Si(001)-(2×1) surface terminated with hydrogen except at the reaction site, band of the Si-C stretch of CH3 bonded to Si (one mode per cell) at the reacting site after the step SiH3CH3(g) → SiH3* + CH3* (at the two atoms of one dimer (bare Si and bare Ge)), cell area 2.4 nm²
functional: DFT-PBEsol
remark: not checked against measurements; the product may have lower forms; rough, from few k-points
per-cell infrared absorption intensity summed over x and y in the surface plane: 7.0 km/mol

amorphous SiO2 with 4.1 OH per nm², band of the Hf-Cl stretch of Cl bonded to Hf (mixed with the torsion of OH bonded to Si; 2 modes per cell) at the reacting site after the step O-H* + HfCl4 → O-HfCl3* + HCl, 1.5 nm² cell
functional: DFT-PBEsol
remark: not checked against measurements; one small patch, and a learned potential made the glass; the product may have lower forms; less sure, as it couples to atoms that were held
integrated IR absorption intensity per cell, polarised along the surface normal: 36 km/mol

β-Si3N4(10-10) with NH2 and NH coverages of 4.5 and 4.5 nm⁻², band of the antisymmetric deformation of CH3 bonded to Si (6 modes per cell) at the reacting site after the step N-H* + SiMe3(NMe2) → N-SiMe3* + HNMe2, cell area 1.3 nm²
functional: r2SCAN+rVV10
remark: not checked against measurements; the product may have lower forms
integrated IR absorption intensity per cell, polarised along the surface normal: 5.8 km/mol

bare surface of amorphous InGaZnO4, band of the Ga-O stretch of O bonded to Al and Ga (mixed with the Al-O stretch of O bonded to Al and Ga; one mode per cell) at the reacting site after the step AlMe2* → AlMe* + Me* (earlier: AlMe3 monomer dissociates at its bond to Me), cell area 1.2 nm²
functional: rev-vdW-DF2
remark: not checked against measurements; one small patch, and a learned potential made the glass; the product may have lower forms
integrated IR absorption intensity per cell, polarised along the surface normal: 4.1 km/mol